DFT results

Crystal & Symmetry & Case & Functional & Remark & Result \\
\hline
ZrVC$_{2}$ & C2/m & uniaxial strain ε = +0.8% along [100] & PET-OMat-S (machine-learned potential) & - & energy relative to the unstrained cell 0.745 meV/atom; uniaxial stress, positive in tension 2.717 GPa \\
sellaite (MgF$_{2}$) & - & (001) in-plane biaxial strain of +0.5% & PBE+D3(BJ) & - & energy relative to the unstrained cell 0.115 meV/atom; mean in-plane stress, positive in tension 0.910 GPa \\
PbBi$_{2}$Se$_{4}$ & - & isolated sheet, +1% in-plane uniaxial strain perpendicular to the shortest lattice vector & PET-OMAD-S (machine-learned potential) & - & energy relative to the unstrained cell 0.403 meV/atom; uniaxial stress, positive in tension 0.598 N/m \\
In4PAsSb2 & Cm & +3% biaxial strain in the (001) plane & MACE-MPA-0 (machine-learned potential) & - & energy relative to the unstrained cell 10.71 meV/atom; mean in-plane stress, positive in tension 1.763 GPa \\
GeSc2SeTe3 & Imm2 & -2.4% biaxial strain in the (001) plane & DFT (PBE) & - & energy relative to the unstrained cell 13.55 meV/atom; mean in-plane stress, positive in tension -3.326 GPa \\
39R-SiC & R3m & under uniaxial strain of +2.25% in the [0001] direction, other dimensions fixed & CHGNet 0.3.0 (machine-learned potential) & - & energy relative to the unstrained cell 5.004 meV/atom; uniaxial stress, positive in tension 6.593 GPa \\
Hg$_{3}$Zn$_{5}$S$_{8}$ & P3m1 & +3% biaxial strain parallel to (0001), zero out-of-plane strain & Stillinger-Weber (force field) & - & energy relative to the unstrained cell 23.66 meV/atom; mean in-plane stress, positive in tension 5.513 GPa \\
YIn$_{2}$Cu$_{3}$O$_{6}$ & C2/m & uniaxial strain ε = +1.2% along [001] & PET-OMAD-S (machine-learned potential) & - & energy relative to the unstrained cell 0.719 meV/atom; uniaxial stress, positive in tension 1.403 GPa \\
Ba$_{3}$ZrTi$_{2}$O$_{9}$ & P4/mmm & (100) in-plane biaxial strain of +3% & rigid-ion Morse (force field) & - & energy relative to the unstrained cell 21.35 meV/atom; mean in-plane stress, positive in tension 7.942 GPa \\
trigonal Se & - & uniaxial strain ε = -0.75% along [11$\bar{2}$0] & PBEsol+D3(BJ) & doubtful: it relaxed to a cell whose proportions differ from the given one's by over 8% & energy relative to the unstrained cell 0.264 meV/atom; uniaxial stress, positive in tension -0.296 GPa \\
SnCO$_{4}$ & I$\bar{4}$ & (001) in-plane biaxial strain of -2.4% & PET-OMAD-S (machine-learned potential) & - & energy relative to the unstrained cell 1.635 meV/atom; mean in-plane stress, positive in tension -0.873 GPa \\
CsCl-type TiRu & - & uniaxial strain ε = +2.4% along [110] & PET-OMat-S (machine-learned potential) & - & energy relative to the unstrained cell 6.485 meV/atom; uniaxial stress, positive in tension 5.889 GPa \\